DFT results

Task: estimate the HSE result for a two-dimensional (2D) nanosheet of CrGaS$_2$Br$_2$ (Pmm2) (2-layer) (remark: doubtful).
Answer: EA 5.22 eV

Task: estimate the DFT-LDA result for neutral antisite Hf on the Ti sublattice (Hf$_{\mathrm{Ti}}$) in Hf$_2$AlTiC$_4$ (Pmmm) (32 atoms/cell).
Answer: mean outward displacement of first-shell atoms from the defect site 0.058 angstrom and largest displacement magnitude among host-lattice atoms 0.065 angstrom

Task: estimate the GGA-PBE result for the (100) surface of Na2PdAs2 (Cmcm) (6.0 Å film).
Answer: EA 2.17 eV

Q: What does GGA-PBEsol give for Ni substituting for Li (Ni$_{\mathrm{Li}}$) in Li$_6$CoCl$_8$ (I4/mmm) (1 of 12 replaced) (remark: doubtful)?
A: The substitutional energy is 3.36 eV.

Task: estimate the SevenNet-l3i5 (machine-learned potential) result for Ta2TiVO8 (Cm).
Answer: G$_{Hill}$ 48.78 GPa, Young's modulus (Voigt–Reuss–Hill average) 132.3 GPa and highest zone-center phonon frequency of the computed cell 871.7 cm⁻¹

Task: estimate the r²SCAN result for the (11-20) surface of CdHgSSe (R3m) (8.6 Å film).
Answer: avg. NN distance r$_{NN}$ 2.535 angstrom, film thickness measured between the outermost atomic centers 7.146 angstrom and closest atom–atom distance 2.489 angstrom

Task: estimate the r²SCAN result for Mg3Zn2CdTe6 (P31m).
Answer: mean atomic volume 32.2 Å³ per atom

Task: estimate the MACE-MPA-0 (machine-learned potential) result for iron palladium (FePd) (P6$_3$/mmc).
Answer: mean atomic volume 14.1 Å³ per atom

Task: estimate the GGA-PBEsol result for the (11-20) AlBNAs surface (R3m) (6.5 Å thick film).
Answer: specific surface energy 1.22 J/m2

Task: estimate the HSE06@PBE result for the (11-20) BaHgO$_2$ surface (R-3m) (6.3 Å thick film).
Answer: theoretical E$_g$^dir 3.659 eV

Task: estimate the optB88-vdW result for the (11-20) surface of zinc silicon nitride (ZnSiN$_2$) (R3m) (9.2 Å thick film) (remark: doubtful: it includes the strain energy of another functional's geometry).
Answer: specific surface energy 1.42 J/m2

Task: estimate the HSE06@PBE result for the (0001) β-germanium nitride surface (4.6 Å thick film).
Answer: EA 5.36 eV

Q: What does GGA-PBEsol give for Ga5AlPN2As3 (Pm)?
A: The crystallographic density D$_x$ is 5.065 g/cc, the avg. NN distance r$_{NN}$ is 2.166 angstrom, the unit cell dimension a is 6.425 angstrom, the lattice constant b is 3.713 angstrom, the unit cell dimension c is 9.062 angstrom and the conventional-cell β is 90.28 degrees.

Task: estimate the HSE06@PBE result for the (110) antifluorite lithium telluride surface (11.5 Å thick film).
Answer: theoretical E$_g$^dir 3.414 eV

Task: estimate the GGA-PBEsol result for La substituting for Zr (La$_{\mathrm{Zr}}$) in ZrVF$_6$ (I4/mmm) (1 of 4 replaced).
Answer: unit cell dimension a 5.792 angstrom, unit cell dimension c 8.188 angstrom, average bond length at the dopant site (6 nearest neighbors) 2.243 angstrom and relative change in volume per atom 4.453 %

Task: estimate the PBE0@PBE result for tin monoxide (SnO) (Pmn2$_1$).
Answer: theoretical bandgap energy 2.65 eV
As measured, SnO (P4/nmm) has a band gap of 0.7 eV (indirect, optical absorption).